Simulation summary

compound; case; method; remark; result
gaseous IrCp(CO)(thf); name: carbonyl(cyclopentadienyl)(tetrahydrofuran)iridium; PBE0-D3(BJ)//ωB97X-D3(BJ); not checked against measurements; "vertical ionization energy 6.06 eV; AIE 5.82 eV; EA_ad (anion is a loosely bound fragment complex) 0.87 eV; E(neutral) − E(anion) at the optimised anion geometry (weakly bound fragments) 2.00 eV"
gaseous OsO3F2; name: difluorotrioxoosmium; CCSD(T)//ωB97X-D3(BJ); not checked against measurements; vertical ionization energy 13.80 eV
gaseous Sc(NH2)(NEtMe)2; name: amidobis(ethylmethylamido)scandium; ωB97M-V//ωB97X-D3(BJ); not checked against measurements; "vertical ionization energy 7.60 eV; IE_ad (rearranged cation structure) 6.86 eV; adiabatic electron affinity Eea 0.10 eV; vertical detachment energy (VDE) of the anion 0.36 eV"
gaseous YCl2(NiPr2); name: dichloro(diisopropylamido)yttrium; ωB97M-V//ωB97X-D3(BJ); not checked against measurements; "vertical ionization energy 7.97 eV; AIE 7.51 eV; adiabatic electron affinity (rearranged anion) 0.79 eV; vertical detachment energy of the rearranged anion 1.14 eV"
gaseous Fe(NO)2; name: dinitrosyliron; CCSD(T)//ωB97X-D3(BJ); not checked against measurements; vertical ionization energy 8.14 eV
gaseous SbCl3(py); name: trichloro(pyridine)antimony; ωB97M-V//ωB97X-D3(BJ); not checked against measurements; "vertical ionization energy 9.39 eV; AIE 8.64 eV; vertical electron affinity 0.15 eV; EA_ad (anion is a loosely bound fragment complex) 1.69 eV; E(neutral) − E(anion) at the optimised anion geometry (weakly bound fragments) 3.85 eV"
gaseous Te(NEtMe)2; name: bis(ethylmethylamido)tellurium; PBE0-D3(BJ)//ωB97X-D3(BJ); not checked against measurements; "vertical ionization energy 7.55 eV; adiabatic electron affinity Eea 0.54 eV; vertical detachment energy (VDE) of the anion 1.72 eV"
gaseous GaF3(NHMe2); name: (dimethylamine)trifluorogallium; CCSD(T)//ωB97X-D3(BJ); not checked against measurements; "vertical ionization energy 12.26 eV; adiabatic ionisation potential (AIP) for forming the cation as weakly bound fragments 9.71 eV; EA_ad (anion is a loosely bound fragment complex) 0.26 eV; E(neutral) − E(anion) at the optimised anion geometry (weakly bound fragments) 3.58 eV"
gaseous ReO2Cl3; name: trichlorodioxorhenium; CCSD(T)//ωB97X-D3(BJ); not checked against measurements; "vertical ionization energy 10.96 eV; AIE 10.45 eV; vertical electron affinity 3.35 eV; adiabatic electron affinity Eea 3.84 eV; vertical detachment energy (VDE) of the anion 4.09 eV"
gaseous CoCp(CO)(NMe3); name: carbonyl(cyclopentadienyl)(trimethylamine)cobalt; r2SCAN-D4//ωB97X-D3(BJ); "not checked against measurements; a ground state's spin is unsure"; "vertical ionization energy 5.98 eV; AIE 5.58 eV; EA_ad (anion is a loosely bound fragment complex) 0.69 eV"
gaseous Cu(acac)(py); name: (acetylacetonato)(pyridine)copper; r2SCAN-D4//ωB97X-D3(BJ); "not checked against measurements; the double hybrid and the other functionals disagree"; "vertical ionization energy 6.39 eV; AIE 6.03 eV"
gaseous MnBr3; name: manganese tribromide; r2SCAN-D4//ωB97X-D3(BJ); "not checked against measurements; this method's vertical and adiabatic electronic energies are in an impossible order, so at least one is poor"; "vertical ionization energy 9.75 eV; IE_ad (rearranged cation structure) 9.96 eV"
gaseous AsMe2(NHtBu); name: (tert-butylamino)dimethylarsine; CCSD(T)//ωB97X-D3(BJ); not checked against measurements; "vertical ionization energy 8.43 eV; AIE 7.49 eV"
gaseous ScCl3(py); name: trichloro(pyridine)scandium; B2GP-PLYP-D3(BJ)//ωB97X-D3(BJ); not checked against measurements; "vertical ionization energy 10.52 eV; AIE 9.73 eV; vertical electron affinity 0.85 eV; adiabatic electron affinity Eea 1.35 eV; vertical detachment energy (VDE) of the anion 1.67 eV"
gaseous LaCl3(CO); name: carbonyltrichlorolanthanum; ωB97M-V//ωB97X-D3(BJ); not checked against measurements; "vertical ionization energy 11.11 eV; AIE 10.01 eV; vertical electron affinity 0.60 eV; adiabatic electron affinity Eea 1.75 eV; vertical detachment energy (VDE) of the anion 2.56 eV"
gaseous WCl5(OtBu); name: (tert-butoxo)pentachlorotungsten; PBE0-D3(BJ)//ωB97X-D3(BJ); not checked against measurements; "vertical ionization energy 10.08 eV; vertical electron affinity 3.32 eV; adiabatic electron affinity Eea 3.55 eV; vertical detachment energy (VDE) of the anion 3.72 eV"
gaseous Zr(SiH3)(NMe2)3; name: tris(dimethylamido)(silyl)zirconium; ωB97M-V//ωB97X-D3(BJ); not checked against measurements; "vertical ionization energy 8.01 eV; AIE 7.29 eV; adiabatic electron affinity Eea 0.18 eV; vertical detachment energy (VDE) of the anion 0.69 eV"
gaseous La(iPr-fmd)3; name: tris(N,N'-diisopropylformamidinato)lanthanum; B2GP-PLYP-D3(BJ)//ωB97X-D3(BJ); not checked against measurements; "vertical ionization energy 7.25 eV; AIE 6.84 eV"
gaseous BCl2(acac); name: (acetylacetonato)dichloroborane; CCSD(T)//ωB97X-D3(BJ); not checked against measurements; "vertical ionization energy 9.92 eV; AIE 9.43 eV; vertical electron affinity 0.96 eV"
gaseous HfCpBr2; name: dibromo(cyclopentadienyl)hafnium; CCSD(T)//ωB97X-D3(BJ); not checked against measurements; "vertical ionization energy 6.76 eV; AIE 6.71 eV; vertical electron affinity 0.82 eV"
gaseous ZrCp(OH)2; name: (cyclopentadienyl)dihydroxozirconium; CCSD(T)//ωB97X-D3(BJ); not checked against measurements; "vertical ionization energy 6.03 eV; AIE 5.97 eV"
gaseous Y(NHMe)3; name: tris(methylamido)yttrium; B2GP-PLYP-D3(BJ)//ωB97X-D3(BJ); not checked against measurements; "vertical ionization energy 7.89 eV; AIE 7.30 eV; adiabatic electron affinity Eea 0.26 eV; vertical detachment energy (VDE) of the anion 0.57 eV"
gaseous ScCp2(SiH3); name: bis(cyclopentadienyl)(silyl)scandium; B2GP-PLYP-D3(BJ)//ωB97X-D3(BJ); not checked against measurements; "vertical ionization energy 7.55 eV; IE_ad (rearranged cation structure) 6.92 eV; vertical electron affinity 0.35 eV; adiabatic electron affinity Eea 0.61 eV; vertical detachment energy (VDE) of the anion 0.61 eV"
gaseous Ni(Me-amd)2; name: bis(N,N'-dimethylacetamidinato)nickel; r2SCAN-D4//ωB97X-D3(BJ); not checked against measurements; "vertical ionization energy 6.03 eV; AIE 5.79 eV; adiabatic electron affinity Eea 0.09 eV; vertical detachment energy (VDE) of the anion 0.82 eV"